First-principles data

Si0.5Ge0.5(100)-(2×1) with the dangling bond of every dimer atom saturated by one H, N atom (in C2H6N; bonded to 2 C, and to Si of the surface) of reacted Sn(NMe2)4 (split into C6H18N3Sn (on Ge) and C2H6N (on Si)), coverage 0.82 per nm² by HSE06 ΔSCF on r2SCAN+rVV10 geometries (remark: not checked against measurements; one random arrangement of the alloy; other products may be lower) => N 1s BE shift vs. N bonded to 2 C and Sn in Sn(NMe2)4(g) -0.66 eV
α-cristobalite SiO2(101) slab with single (Q3) silanols at a coverage of 4.9 nm⁻², N atom (in C8H23HfN4; bonded to 2 C and Hf; one of 2 alike) of the adsorbed product of the step O-Hf(NEtMe)3* + Me2NNH2 → O-Hf(NEtMe)2(NHNMe2)* + HNEtMe (earlier: Hf(NEtMe)4 binds at O-H and loses NEtMe as HNEtMe), coverage 0.61 per nm² by r2SCAN ΔSCF on r2SCAN+rVV10 geometries (remark: not checked against measurements; the product may have lower forms) => N 1s core-electron binding energy (CEBE) relative to that of N with 2 C and one Hf as bonded neighbors in the free TEMAH molecule -0.15 eV, nitrogen 1s chemical shift (initial-state part only) vs. N bonded to 2 C and Hf in gas-phase tetrakis(ethylmethylamino)hafnium 0.34 eV, ΔBE_final-state(N 1s) relative to N bonded to 2 C and Hf in TEMAHf(g) -0.49 eV
clean Mo(110), N atom (in C10H24MoN3; bonded to 2 C and Mo) of reacted Mo(NtBu)2(NMe2)2 (split into C10H24MoN3 (on Mo) and C2H6N (on Mo)), coverage 0.65 per nm² by PBEsol ΔSCF on r2SCAN+rVV10 geometries (remark: not checked against measurements; other products may be lower) => core-level N 1s binding-energy shift (relative to N bonded to 2 C and Mo in gaseous Mo(NtBu)2(NMe2)2, after adding the adsorbate-free surface's work function) -0.34 eV
diamond cubic Si (space group Fd-3m), N on Si's site next to interstitial O, charge +1, atom: N with 4 Si at 1.93 to 2.08 Å, part of the defect by HSE06 ΔSCF on r2SCAN geometries (remark: such values missed their lab check; one k-point can split like atoms by about 0.3 eV) => N 1s BE shift referenced to the nitrogen-on-silicon defect with charge -1 2.17 eV
bare RuAl(110) surface, N atom (in C4H12N2Si; bonded to 2 C and Si, and to Al of the surface) of reacted SiH2(NMe2)2 (split into C4H12N2Si (on Al and Ru) and 2 × H (on Ru)), coverage 1.00 per nm² by PBEsol ΔSCF on r2SCAN+rVV10 geometries (remark: not checked against measurements; other products may be lower) => core-level N 1s binding-energy shift (relative to N bonded to 2 C and Si in gaseous SiH2(NMe2)2, after adding the adsorbate-free surface's work function) -0.59 eV
TiN(001)/amorphous HfO2/TiN(001) with an excess of 5.2 O atoms nm⁻², N atom (bonded to 1 N at 1.34 Å and 3 Ti at 1.95 to 2.03 Å; 2.7 Å from the defect's centre; in the electrode's outer plane) at interstitial O (2.3 Å into the electrode from the electrode's outer plane) in a stack by r2SCAN ΔSCF (remark: atoms' shifts narrowly missed their lab check; one small model of the interface; the stack has a lower, rebuilt form; includes a wider rearrangement of the stack) => N 1s core-level shift relative to the same atom in the defect-free structure 1.00 eV
wurtzite AlN (space group P6_3mc), Ti-H pair (Ti_Al–H_i), charge 0, atom: N with 3 Al at 1.88 to 1.91 Å and 1 Ti at 1.98 Å, 2.0 Å from the defect by HSE06 ΔSCF on r2SCAN geometries (remark: such values missed their lab check) => N 1s XPS chemical shift relative to the defect-free host 0.08 eV
Ru(0001), with a full layer of H in fcc hollows, N atom (in C10H31N5Ta, which has no bond to the surface; bonded to H, 2 C and Ta) of reacted Ta(NMe2)5 (turned into C10H31N5Ta (with H from the slab, with no bond to the surface)), coverage 0.99 per nm² by RPBE ΔSCF on r2SCAN+rVV10 geometries (remark: not checked against measurements; other products may be lower; the hole is probably overscreened in this small cell; a charge-transfer final state, so the main line may lie higher) => N 1s core-electron binding energy shift ΔCEBE relative to the mean over non-equivalent N atoms with 2 C and Ta as bonded neighbours in Ta(NMe2)5 vapour, after adding the work function of the surface without the adsorbate 2.81 eV